Computed values

According to r2SCAN+rVV10, the rhodium nickel telluride RhNi2Te6 (space group P-31m) has a volume of 23.2 Å³ per atom.
At the DFT (r2SCAN) level, ordered Rb0.8K0.2I (space group I4/mmm) shows a formation energy of -1.84 eV per atom.
According to optPBE-vdW, the (10-10) surface plane of UOs2 intermetallic (space group P63/mmc) (14.0-Å-thick slab) has a calculated band gap of 0.00 eV.
According to hybrid DFT (HSE06), CsBr (caesium bromide) (space group P63/mmc) has a formation energy of -1.95 eV per atom. As measured, CsBr (CsCl type, Pm-3m) has a formation enthalpy of -94.3 kcal/mol (298 K).
At the optB88-vdW level, Mg_Ag in AgInSe2 (AISe) (space group R-3m) (1-in-7 replacement) (remark: doubtful: it includes the strain energy of another functional's geometry) shows a substitution energy of -2.31 eV.
According to DFT (r2SCAN), a neutral vanadium-on-Mo antisite in a sheet of molybdenum vanadium sulfide MoVS4 (supercell size: 36 atoms) has a height between the outermost atoms of 3.042 Å, a mean outward shift of the defect site's first shell of neighbours of -0.048 Å and a largest shift of a host atom of 0.050 Å.
At the HSEsol level, Ti substituting for Zr in Ruddlesden-Popper Ba2ZrO4 (space group I4/mmm) (1 in 5) shows a calculated widest gap near the Fermi level of 4.181 eV and a calculated gap between filled and empty levels of 4.181 eV.
According to DFT (PBEsol), the (001) surface plane of TiV3 intermetallic (space group Cmcm) (8.4-Å-thick slab) has a density of states within about 0.2 eV of the Fermi level of 1.587 states/eV per atom.
At the LAK level, a free-standing 2D crystal of HfTeSe4 (space group P2/m) (N = 3 layers) (remark: doubtful) shows a hole mass (harmonic mean over directions) of 0.267 m_e.
According to hybrid DFT (HSE06), the niobium manganese germanide Nb2Mn3Ge (space group P63/mmc) (remark: doubtful: the cells may be in different spin or electronic states, so their differences needn't come from the stated change) has a density of states within about 0.4 eV of the Fermi level of 0.607 states/eV per atom and a spin polarisation near the Fermi level of 13.06 %.
At the r2SCAN-L level, V_Zr⁰ in zirconium tantalum carbide ZrTa4C5 (space group I4/mmm) (supercell size: 50 atoms) shows a density of states within about 0.4 eV of the Fermi level of 0.285 states/eV per atom.
At the DFT (PBEsol) level, hexagonal tungsten silicide shows a shear modulus (Hill average) of 157.4 GPa, a Young's modulus (Hill average) of 386.1 GPa, an elastic constant C11 of 452.7 GPa, an elastic constant C12 of 87.51 GPa, an elastic constant C13 of 149.1 GPa and an elastic constant C33 of 441.0 GPa. When WSi2 (I4/mmm) is measured, the shear modulus is 204 GPa and the Young's modulus is 468 GPa.
At the DFT (r2SCAN) level, Zn_Ni⁰ (site 1 of 2) in MnNi6Zn intermetallic (space group P-6m2) (relative to the pure elements, supercell of 24 atoms) (remark: doubtful) shows a formation energy of -0.15 eV.
At the hybrid DFT (HSE06) level, V_O⁰ (next to 1 Mg, 2 Sn and 1 Zn) in ordered Mg0.5Zn1.5SnO4 (space group C2/m) (relative to the pure elements, supercell of 28 atoms) (remark: doubtful: it includes the strain energy of another functional's geometry) shows a formation energy of 4.64 eV.
According to MS1, Cl substituting for C in Ni3InC (space group R-3m) (1 in 7) (remark: doubtful: it includes the strain energy of another functional's geometry) has a substitution energy of 1.74 eV.
At the DFT (PBEsol) level, the (11-20) surface of CsMnInCl6 (space group P312) (9.8 Å film) shows a surface energy of 0.17 J/m².
At the DFT (r2SCAN) level, a neutral Ag vacancy (site 1 of 2) in Ag2TlBiCl6 (space group R3) (30-atom cell) (remark: doubtful: the moment doesn't fit the electron count, so bands are partly filled on this k-mesh) shows a calculated widest gap near the Fermi level of 2.981 eV and a calculated gap between filled and empty levels of 0.000 eV.
According to DFT (LDA), Se_O (site 2 of 4) in Ga2GeO5 (space group Pnnm) (1-in-20 replacement) (remark: doubtful: it includes the strain energy of another functional's geometry) has a substitution energy of 4.25 eV.
According to DFT (PBEsol), the tin cadmium selenide SnCdSe2 (space group P4/mmm) has a calculated band gap of 0.00 eV.
According to PBEsol+DMFT, a thin film exposing the (100) face of Mg2Ru2Sn intermetallic (roughly 10 angstroms thick, using the ordered phase's crystallographic axes, outermost magnesium atoms replaced by zinc) has a largest lasting moment of a d shell in the paramagnet of 0.552 μB, a largest instantaneous moment of a d shell of 1.536 μB and a mass enhancement of the quasiparticles of 1.435.
According to vdW-DF-cx, the Hg3STe2(100) surface (space group Imm2) (4.5-Å-thick slab) has an electron affinity of 4.02 eV.
At the DFT (PBEsol) level, Sr substituting for Nb in InNbO4 (space group P2/c) (1 in 4) shows a substitution energy of 8.19 eV.
At the r2SCAN+rVV10 level, W3ReSSe7 (space group Pm) shows a density of states within about 0.4 eV of the Fermi level of 0.206 states/eV per atom, a spin polarisation near the Fermi level of 13.10 % and a largest spin moment on one atom of 0.391 μB.
According to PET-OMat-S (machine-learned potential), SrCo2GeN (space group Cmcm) (remark: without LO-TO splitting) has a highest zone-center phonon of 826 cm⁻¹.
According to SOGGA11, WCrMn4 intermetallic (space group F-43m) has a density of states within about 0.4 eV of the Fermi level of 1.535 states/eV per atom.
According to DFT (LDA), the PbSnSSe(11-20) surface (space group R3m) (6.3-Å-thick slab) (remark: doubtful: it includes the strain energy of another functional's geometry) has a surface energy of 0.63 J/m².
According to DFT (PBEsol), Sb_As (site 6 of 8) in ordered In0.25Al0.75BAs2 (space group Cm) (1-in-24 replacement) (remark: doubtful: it relaxed to a cell whose proportions differ from the given one's by over 8%) has a substitution energy of 0.14 eV.
According to hybrid DFT (HSE06), ordered FeSbSe0.5S0.5 (space group P-1) has a density of 7.658 g/cm³, a mean distance to the nearest neighbour of 2.342 Å, a lattice constant a of 6.008 Å, a lattice constant b of 6.047 Å, a lattice constant c of 6.052 Å and a mean distance from Se to its 3 nearest neighbours of 2.312 Å.
According to hybrid DFT (HSE06), V_Ca⁰ (site 2 of 2) in calcium ruthenium silver oxide Ca2RuAgO6 (space group R3) (supercell size: 40 atoms) has a calculated widest gap near the Fermi level of 0.293 eV, a calculated gap between filled and empty levels of 0.293 eV, a net spin moment of the cell of 2 μB and a largest spin moment on one atom of 1.266 μB.
At the BEEF-vdW level, ordered In0.5Ga1.5Te5 (space group Cm) (remark: doubtful: it includes the strain energy of another functional's geometry) shows a formation energy of -0.22 eV per atom.
At the hybrid DFT (HSE06) level, delafossite LaCuO2 shows a calculated widest gap near the Fermi level of 3.988 eV and a calculated gap between filled and empty levels of 3.988 eV.
According to DFT (PBEsol), the (100) surface of Sr2GaNbO6 (space group I4/m) (5.5 Å film) has an electron affinity of 1.53 eV.